Computed values

[DFT (r2SCAN)] NaO8PtS2 (#12): largest on-site spin moment (sphere-integrated) = 0.54 μ_B
[r2SCAN+rVV10] Ca5P4Sr (#12): 3p-projected electron count per P site in the occupied bands = 5.0, occupied P 3p band center relative to the valence band maximum = -1.91 eV
[DFT (r2SCAN)] SrCa2MgPd (P4/mmm): product of resistivity and electron mean free path along the least favourable axis = 24.3 ×10⁻¹⁶ Ω m², transport spin polarization = -12 %
[DFT (r2SCAN)] CoSnZr (#62): magnetic moment per atom = 0.00 μB per atom
[DFT (r2SCAN)] IrLi2NPd (#123): volume-normalized absorption cross section of a small nanosphere in water (400–700 nm) = 18 μm²/μm³, volume-normalized absorption cross section of a small nanosphere in water (700–1350 nm) = 7.1 μm²/μm³
[r2SCAN+rVV10] Pd3Se4V (#215): interband part of Im ε(ω) at a photon energy of 3 eV = 13, interband part of Im ε(ω) at a photon energy of 5 eV = 3.4
[DFT (r2SCAN)] Sc3TlC (Pm-3m): bulk modulus B = 105 GPa
[r2SCAN+rVV10] Hg4MgTe5 (#156): electronic density of states at the Fermi level N(E_F) = 0.004 per eV per atom